Computed values

r²SCAN predicts that Cu₂Ni₃P₈ (space group No. 2) has a mass density of 4.33 g/cc, a decomposition energy ΔE_d (compound minus competing phases) of 170 meV per atom and a cohesive energy per atom of 3.93 eV atom⁻¹. Boltzmann equation in r²SCAN gives GeMgO₆Te (space group No. 149) (temperature: 300, grain: 20) a mean κ_lat at T = 300 K obtained by solving the phonon Boltzmann equation with r2SCAN force constants of 25.03 W m-1 K-1, a lattice thermal conductivity along the least conductive direction at 300 K (BTE, r2SCAN) of 22.18 W m-1 K-1, a κ_L,max/κ_L,min at 300 K (r2SCAN, BTE) of 1.39, a mean relative phonon linewidth at 300 K (BTE, r2SCAN) of 0.84 %, a fractional contribution of intermode tunnelling to κ_ph at T = 300 K from the phonon Boltzmann equation in r2SCAN of 1.24 % and a r²SCAN κ_l,avg at T = 300 K and grain size d = 20 nm of 7.3 W m-1 K-1. r²SCAN+rVV10 gives Cd3In (space group Cmcm) an atomic volume of 22.8 Å^3/atom. r²SCAN+rVV10 gives Hg₃Rh (space group No. 65) a rigidity modulus of 11 GPa and a modulus of elasticity of 32 GPa.